Simulation summary

Crystal  Space group  System  Theory  Remark  Result
TS(Zn(C2H5)2 + SiH4 → Zn(C2H5)(SiH3) + C2H6, gas-phase silylation)  -  singlet PES  ωB97X-D3(BJ)  -  H-C distance (forming bond) 1.59 Å; H-C Mayer bond order (forming bond) 0.24
InGaZnO4  P2/m, No. 10  Pt incorporated on the Ga sublattice, Ga and Zn ordered in rows, charge +2, spin 1/2, about C1 symmetry, nucleus: O with 1 Pt at 1.91 Å, 1 Ga at 1.93 Å and 1 Zn at 2.13 Å, 1.91 Å from the atom with the most spin  DFT-HSE06  -  principal ¹⁷O hyperfine value (smallest in size) -11.3 MHz; principal ¹⁷O hyperfine value (middle in size) -14.4 MHz; principal ¹⁷O hyperfine value (largest in size) -85.7 MHz; core-polarization part of the isotropic ¹⁷O hyperfine coupling 18.5 MHz
the reaction SiH3F* → SiH2F* + H* on Si-terminated IrSi(011) (axes b < a < c)  -  -  harmonic transition-state theory on rev-vdW-DF2  this method missed its lab check on barriers; it probably has a faster way to split; DFT didn't follow the whole path; the saddle is mainly another motion than the bond's breaking  log10 of the forward rate constant in s⁻¹ (200 °C) 12.1; log10 of the forward rate constant in s⁻¹ (300 °C) 12.1; log10 of the forward rate constant in s⁻¹ (400 °C) 12.1; log10 of the backward rate constant in s⁻¹ (300 °C, per site at unit coverages) -0.8; log10 of the reaction probability per collision from the gas (300 °C) -0.6
Al(N(CH3)2)2Br adsorbed on Al-terminated Al3Ta(110)  -  -  detailed balance with unit sticking on r²SCAN+rVV10//rev-vdW-DF2  the same calculation in rev-vdW-DF2 missed its lab check on binding energies  log10 of the desorption rate constant in s⁻¹ (200 °C) -14.9; log10 of the desorption rate constant in s⁻¹ (300 °C) -8.9; log10 of the desorption rate constant in s⁻¹ (400 °C) -4.6
elementary step CH2CHNH2* + * → CHCHNH2* + H* on NiSi2(111) with Si termination  -  -  r²SCAN+rVV10//rev-vdW-DF2  the same calculation in rev-vdW-DF2 missed its lab check  activation barrier from the adsorbed reactant 1.30 eV; energy of the transition state relative to the gas-phase reactant 0.05 eV
short-circuited TaN(111)/wz-Al0.67Sc0.33N(0001)/TaN(111) heterostructure with each electrode terminated by its Ta plane  -  8 cation planes in the film, cation-ordered with zigzag chains of the minority species, lattice mismatch taken up by straining the rock-salt TaN, sharp-interface monodomain model  r²SCAN+rVV10  not checked against measurements; the electrode is strained by up to 5.4%  out-of-plane strain in the film's middle (relative to the bulk at the same in-plane lattice) -0.6 %
LiPtIn2  Fm-3m, No. 225  after r2SCAN structural relaxation  DFT-HSE06  -  product ρλ of resistivity and mean free path (constant mean free path) 12.0 ×10⁻¹⁶ Ω m²
Br* on Mo(110) with 5.3 pre-adsorbed Br* per nm²  -  lateral cell area: 1.12 nm²  RPBE//rev-vdW-DF2  the same calculation in rev-vdW-DF2 missed its lab check on clean surfaces; the layer rearranges into a higher form than its reference, and a lower one may exist  adsorption energy (negative if bound) -2.69 eV; change in adsorption energy from the clean surface (positive if weaker) 0.76 eV
the aqueous conversion of [In(C2O4)2(H2O)2]⁻ (distorted octahedral, singlet, ligand bound by 4 carboxyl O) to [In(C2O4)2(H2O)3]⁻ (pentagonal bipyramidal, singlet, ligand bound by 4 carboxyl O)  -  balanced by liquid water; ligand, in any protonation state: oxalate  ωB97M-V/SMD//B3LYP-D4 with no outer waters  not checked against measurements  standard Gibbs energy change at 25 °C 11.0 kJ/mol
subsurface interstitial O under the Si-terminated C54-TiSi2(111) surface  -  axes a < b < c, 1.5 O atoms/nm², most stable site 2.15 to 4.3 Å deep  BEEF-vdW on rescaled rev-vdW-DF2 geometries  the same calculation in rev-vdW-DF2 missed its lab check on pure metals; the clean surface is partly reconstructed  absorption energy (O taken from gaseous H2O minus H2, negative if exothermic) 1.02 eV; energy relative to O on the surface 2.08 eV
an adatom of O on free-standing monolayer 1T-HfS2  -  -  r²SCAN+rVV10  the same atoms are lower as another defect; one charge is never the lowest in HSE06 (negative U); such values missed their lab check  transition level above valence band (+2/+1) -0.28 eV; transition level below conduction band (+2/+1) 1.90 eV; transition level relative to the vacuum level (+2/+1) -6.99 eV
Al(CH2CHCH2)Cl2 on the mixed aluminum/nickel-terminated NiAl (110) surface  -  -  optB88-vdW//rev-vdW-DF2  the same calculation in rev-vdW-DF2 missed its lab check  adsorption energy (negative if bound) -1.95 eV; formation energy (against Al(s), CH4(g), HCl(g) and H2(g)) -0.99 eV
Ge(OH)2F-OSiH3 + HF2⁻ reaction (aqueous, Ge-O cleavage, SiGe oxide cluster model)  -  microsolvated by 3 extra waters, 1 mol/L etchant, associative route, not the most favorable path found  ωB97M-V/C-PCM//B3LYP-D4  this method missed its lab check  Gibbs energy barrier at 25 °C (largest rise from the reactants or any minimum reached first) 37.1 kJ/mol
α-cristobalite SiO2(101) with OSiMe3 and OH coverages of 2.4 and 2.4 nm⁻²  -  C atom (in a molecule with no bond to the surface; bonded to 3 H and O) of intact adsorbed MeOH, adsorbed at a surface density of 0.61 × 10¹⁴ per cm²  PBEsol ΔSCF on r²SCAN+rVV10 geometries  not checked against measurements; one of several forms of this termination  core-level C 1s binding-energy shift (relative to C bonded to 3 H and O in gaseous MeOH) -1.32 eV
reaction Ru(tmm)* + O* → Ru(CH2C(CH)CH2)* + OH* on Ru(0001)  -  tmm: trimethylenemethane  harmonic transition-state theory on r²SCAN+rVV10//rev-vdW-DF2  the same calculation in rev-vdW-DF2 missed its lab check on barriers  log10 of the forward rate constant in s⁻¹ (200 °C, per site at unit coverages) -4.1; log10 of the forward rate constant in s⁻¹ (300 °C, per site at unit coverages) -1.1; log10 of the forward rate constant in s⁻¹ (400 °C, per site at unit coverages) 1.0; log10 of the backward rate constant in s⁻¹ (300 °C, per site at unit coverages) 2.8
aqueous Si–N bond cleavage by F⁻ at a Si(OH)-NH corner site of the Si4(NH)6 cage model of silicon nitride (other corners H-terminated)  -  associative attack at 1 molar etchant, with 3 more water molecules included explicitly  PBE0-D3(BJ)/SMD//B3LYP-D4  this method missed its lab check  Gibbs energy of the product complex relative to the separated reactants (25 °C) -61.3 kJ/mol
initially bare (100) surface of TiN after N→O exchange of 8.4 per nm²  -  reaction N(surface) + 1/2 O2(g) → O(surface) + 1/2 N2(g), A = 0.71 nm² per surface cell  RPBE//r²SCAN+rVV10  not checked against measurements  mean reaction energy (from zero up to this coverage) -1.78 eV
substrate-free Hf0.5Zr0.5O2 film with a thickness of 6 cation layers, cut parallel to the (001) plane of the polar Pca21 crystal  -  polar axis c, Hf and Zr in alternate planes, with 2 × (O added as a peroxide) on each face per 26 Å² cell, faces named by its polarization as cut  r²SCAN+rVV10  not checked against measurements; the film left that phase as it relaxed, and what it became depends on the search; rough  energy of a triplet state above the singlet 3.0 eV
reaction MoCp2* + H* → Mo(Cp)* + CpH* on Si-terminated Mo3Si(110)  -  -  r²SCAN+rVV10//rev-vdW-DF2  the same calculation in rev-vdW-DF2 missed its lab check; the saddle is only one stage's, and another may be higher; DFT didn't follow the whole path  activation barrier from the separately adsorbed reactants 0.81 eV
the gas-phase dissociation AsOCl⁺ → AsO⁺ + Cl  -  -  ωB97M-V//ωB97X-D3(BJ)  not checked against measurements  dissociation energy at 0 K 1.11 eV
2H-MoTe2  -  W incorporated on the Mo sublattice, μi = μi(pure element) for every species  rev-vdW-DF2 with HSE06 band edges  not checked against measurements  formation energy with Fermi level in mid gap 0.60 eV; most stable charge with Fermi level in mid gap 0.00 e
CuAu-ordered GaAlAs2  -  Cu incorporated on the Al sublattice, ordered alloy, under the most favorable growth conditions for the defect, Δμ_Cu = 0 eV and Δμ_Al = -1.24 eV relative to the elemental phases  r²SCAN with HSE06 band edges  not checked against measurements  formation energy with Fermi level at valence band top (charge 0) 1.64 eV; formation energy with Fermi level at valence band top (charge -1) 1.76 eV; formation energy with Fermi level at valence band top (charge -2) 2.79 eV; formation energy with Fermi level in mid gap 0.84 eV
alpha-Ti  P63/mmc, No. 194  Pt at a substitutional site  DFT-PBEsol  this method missed its lab check  change in formation energy at a hydrostatic volume change of -1.5% -46 meV; change in formation energy at a hydrostatic volume change of +1.5% 47 meV; change in formation energy at -2% biaxial strain in the (001) plane -87 meV; change in formation energy at +2% biaxial strain in the (001) plane 68 meV; change in formation energy at -1% strain under uniaxial stress along [100] -18 meV; change in formation energy at +1% strain under uniaxial stress along [100] 6 meV
gaseous SiEt2Cl2  -  name: dichlorodiethylsilane  r²SCAN-D4//ωB97X-D3(BJ)  this method's mean absolute error is over its lab check's limit; the ion is at best metastable  adiabatic electron affinity 0.09 eV
Kr–Lu pair (neutral atoms, isolated)  -  lowest-lying electronic state obtained  scalar-relativistic r²SCAN  -  energy of the next electron configuration found above the lowest (0.4 Å apart) 0.90 eV; energy of the next electron configuration found above the lowest (0.45 Å apart) 0.31 eV; energy of the next electron configuration found above the lowest (0.5 Å apart) 0.15 eV; energy of the next electron configuration found above the lowest (0.9 Å apart) 0.65 eV; energy of the next electron configuration found above the lowest (1 Å apart) 0.56 eV; energy of the next electron configuration found above the lowest (1.1 Å apart) 0.13 eV
c-Si  -  vanadium interstitial, charge state +2, 3 unpaired electrons  PBEsol (partly with r²SCAN force constants) + T-matrix  not checked against measurements; leaves out scattering by the defect's spin or reorientation  resonant phonon-scattering frequency 6.5 THz
bare Cu(111)  -  reaction MoO2Cl2 → MoO2Cl* + Cl* at a full inhibitor layer of 3-hexyne (bound by hexyne → C6H9* + ½ H2; 2.7 per nm²), less one molecule per cell,, 1.48 nm² cell  r²SCAN+rVV10  not checked against measurements; from a constrained structure, not a true saddle; the inhibitors move aside, over an unknown barrier  transition-state energy (relative to the separated reactants) -1.91 eV; shift of the transition-state energy by the inhibitor (inhibited less uninhibited surface, each at its best site) -0.54 eV
the gas-phase dissociative electron attachment e⁻ + TeHCl → TeH⁻ + Cl  -  -  PBE0-D3(BJ)//ωB97X-D3(BJ)  not checked against measurements  thermochemical threshold energy at 0 K 0.53 eV
CF2/AlN(10-10) adsorption system with a bare substrate  -  coverage 1.08 per nm², reacted: split into CF (on Al and N) and F (on Al), 1 C-F bond opened  rev-vdW-DF2//r²SCAN+rVV10  not checked against measurements; other products may be lower  reactive adsorption energy from the gas (negative if exothermic) -4.87 eV
CoIn3  P42/mnm, No. 136  after r2SCAN structural relaxation  HSE06 + Boltzmann transport with a constant relaxation time  the same calculation in r2SCAN missed its lab check on Hall coefficients for a constant mean free path; the mean Hall coefficient's sign depends on the scattering that is assumed  ordinary weak-field Hall coefficient at 295 K (negative if electron-like) (field along a) 2.96 ×10⁻¹⁰ m³/C; ordinary weak-field Hall coefficient at 295 K (negative if electron-like) (field along c) -10.4 ×10⁻¹⁰ m³/C; ordinary weak-field Hall coefficient at 295 K (negative if electron-like) (averaged over directions) -1.49 ×10⁻¹⁰ m³/C
zinc blende GaN with Ge on 6.25% of the cation sites and compensating vacancies on 2.08% of the cation sites  -  stress-free, one quasi-random Ga44Ge3N48 cell  DFT-r2SCAN  not checked against measurements  lattice constant a 4.495 Å
terbium-doped HfO2 in the polar Pca2_1 phase, Tb on 12.5% of cation sites with compensating V_O on 3.12% of O sites  -  zero pressure, one Hf28Tb4O62 SQS  r²SCAN+rVV10  not checked against measurements  lattice constant a 5.251 Å; lattice constant b 5.062 Å; lattice constant c 5.114 Å